Calculated properties

## hexagonal Na3Sb [P63/mmc]
GLLB-SC results
electron effective mass m*: 0.15 mₑ

## Al₂ScInN₄ [P2/m, no. 10]
AM05 results
remark: doubtful
electron effective mass m*: 0.54 mₑ

## MgCd₂HgTe₄ [Pm, no. 6]
GLLB-SC results
electron effective mass m*: 0.09 mₑ

## KH2PO3S [Cm], +3% biaxial strain in the (100) plane
PBEsol results
electron effective mass m*: 0.45 mₑ

## Zn₅SSe₄ [I4̄m2, no. 119]
WC results
electron effective mass m*: 0.11 mₑ

## MgZn5S6 [Pmm2]
PBEsol results
electron effective mass m*: 0.18 mₑ

## ScYGa2N4 [Pm]
PBEsol results
electron effective mass m*: 0.28 mₑ

## Li₈SiGeO₈ [Amm2, no. 38]
PBE+D3(BJ) results
electron effective mass m*: 0.65 mₑ